At the transition-state theory on RPBE//r2SCAN+rVV10 level, the reaction O-Co(C5H5)* + MeOH → O-Co(OMe)* + CpH (co-reactant's ligand exchange; following O-H* + CoCp2 → O-Co(C5H5)* + CpH; the grafted Co is bonded to one O and one OH of the surface) on α-cristobalite SiO2(101) with 4.9 Q3 silanols (single Si-OH) per nm² (1.63 nm² cell) (remark: r2SCAN+rVV10 missed its lab check on barriers; a spin crossing wasn't calculated; its electronic state is in doubt; the reference surface isn't in its lowest form; the reference surface relaxed to a lower form) shows a log10(k/s⁻¹) from the adsorbed state at 100 °C of -5.0, a log10(k/s⁻¹) from the adsorbed state at 200 °C of -1.3, a log10(k/s⁻¹) from the adsorbed state at 300 °C of 1.2 and a log10(k/s⁻¹) from the adsorbed state at 400 °C of 2.9.
According to r2SCAN on r2SCAN+rVV10 geometries, an O atom (bonded to H and O, and to Hf of the surface) of intact adsorbed H2O2 on aminated m-HfO2(001) with 3.8 bridging NH2/nm² and 3.8 bridging OH/nm² (coverage 0.95 per nm²) (remark: the surface is metastable, as it has a lower form; less sure, as electrons probably drifted into a level that the hole pulls down) has a final-state Bader charge of O, including the core-hole charge of -0.66 e and a gain in QTAIM electron population of the adsorbate due to the core hole (exaggerates the charge transfer) of 0.39.
At the PBEsol on HSE06 geometries level, F incorporated on the O sublattice next to Ca incorporated on the Al sublattice in corundum (aluminum oxide) (charge +1, spin 1/2, about C1 symmetry, nucleus: O with 4 Al at 1.87 to 2.17 Å and 1 O at 2.12 Å, with the most spin) shows a ¹⁷O isotropic hyperfine coupling constant of -35.5 MHz, a ¹⁷O dipolar hyperfine coupling T (A∥ = a_iso + 2T) of -62.4 MHz, a ¹⁷O quadrupolar coupling constant C_Q of -5.95 MHz and a spin-up minus spin-down electron count in the atom's Voronoi cell of 0.388 electrons.
At the r2SCAN meta-GGA level, an In atom (with a share of the trapped electrons; neighbours O at 2.15, 2.21, 2.28 and 2.63 Å; nearest metal In at 2.77 Å; 3.51 Å from the defect) at interstitial H (charge -1; as a hydroxyl; nearest metals Ga at 2.4 Å, Ga at 2.4 Å, Ga at 2.5 Å, Ga at 2.7 Å and In at 2.9 Å) in amorphous oxide of In and Ga in the atomic ratio 1:2 (remark: such values missed their lab check, which had only other elements; a learned potential made the glass; metals trap two of the electrons, and in HSE06 such forms are almost never as stable as charge +1; includes a lasting rearrangement of the glass) shows an indium-115 quadrupolar coupling C_Q of -421 MHz and a quadrupolar asymmetry of 0.34.
At the harmonic transition-state theory on optB88-vdW//rev-vdW-DF2 level, the splitting of surface-bound Si2H6 into 2 surface-bound SiH3 fragments on ruthenium(10-15) with a pre-existing silicon coverage of 5.9 atoms per nm² (1.35 nm² cell) (remark: the same calculation in rev-vdW-DF2 missed its lab check on clean surfaces' barriers; an adsorbate has partly split; an adsorbed state may be short-lived; it may split as it lands) shows a log₁₀ of the forward rate constant k_f (s⁻¹) at 200 °C of 9.9, a log₁₀ of the forward rate constant k_f (s⁻¹) at 300 °C of 10.4 and a log₁₀ of the forward rate constant k_f (s⁻¹) at 400 °C of 10.7.
According to transition-state theory with Eckart tunneling on ωB97M-V//ωB97X-D3(BJ), the gas-phase insertion Nb(CH3)3Cl2 + SiCl2 → Nb(SiCl2CH3)(CH3)2Cl2 (remark: this method missed its lab check on rates; a lower saddle may exist; may be far slower at low pressure) has a log10 P_rxn (per collision, T = 100 °C, high-pressure limit) of -7.1, a log10 P_rxn (per collision, T = 200 °C, high-pressure limit) of -6.8, a log10 P_rxn (per collision, T = 300 °C, high-pressure limit) of -6.5 and a log10 P_rxn (per collision, T = 400 °C, high-pressure limit) of -6.3.
At the r2SCAN meta-GGA level, N on Si's site next to S on Si's site in diamond cubic Si (space group Fd-3m) (net spin 0 μB at charge +1 and 1 μB at charge 0) (remark: depends on the cell's size; this method missed its lab check) shows a (+/0) thermodynamic transition level above the valence band edge of 0.71 eV and a (+/0) thermodynamic transition level below the conduction band edge of 0.07 eV.
At the r2SCAN+rVV10 level, the reaction S-H* + Ti(NMe2)4 → S-Ti(NMe2)3* + HNMe2 (first ligand exchange) on zinc-blende ZnS(110) with 1 ML H2S relative to surface Zn, 1/3 ML of it dissociated into SH and H (1.22 nm² cell) (remark: this method missed its lab check on barriers; no saddle was found; the barrier from the intact adsorbed state is unknown; the reference surface relaxed to a lower form) shows a barrier height with respect to the start of the path of 0.00 eV and an overall energy barrier including desorption (largest rise from any state to a later one) of 0.79 eV.
At the rev-vdW-DF2 level, the C(CH2CH3)CH2CH2CHCH ring adsorbed on Rh(100) (remark: this method missed its lab check) shows a formation energy relative to CH4(g) and H2(g) of 4.39 eV.
At the r2SCAN+rVV10 level, Ge(100)-(2×1) with one OH and one H on each dimer (OH all on the same side of the row) and adsorbed MoF6 (coverage 0.78 per nm², intact) (remark: the gap nearly closes, so it's sensitive to the cell and method) shows a shortest interfacial Mo-O bond, adsorbate Mo to substrate O of 2.12 angstrom, a length of the shortest O-H···F H-bond, measured from the surface H atom to the acceptor of 2.01 angstrom and a largest change in d(Mo–F) from the free to the adsorbed molecule of 0.104 angstrom.
According to HSE06 hybrid DFT, substrate-free 1L 2H-WSe2 with one Mn adatom has a q at E_F = E_VBM + E_g/2 of 1 e, a highest accessible stable charge state q of 1 e and a q_min (stable charge states) of 0.00 e.
According to r2SCAN ΔSCF, Ca on Ga's site next to a vacancy of N in wurtzite GaN (space group P63mc) (charge +2, atom: Ca with 3 N at 2.22 to 2.26 Å, part of the defect) (remark: such values missed their lab check, which had only other elements) has a Ca 2p core-level binding energy shift relative to substitutional Ca on the Ga site in charge state -1 of 2.48 eV, an initial-state component of the Ca 2p XPS chemical shift, referenced to calcium substituting for gallium in the -1 charge state of 2.70 eV and a final-state relaxation contribution to the Ca 2p BE shift (reference: Ca on the Ga sublattice at charge -1) of -0.22 eV.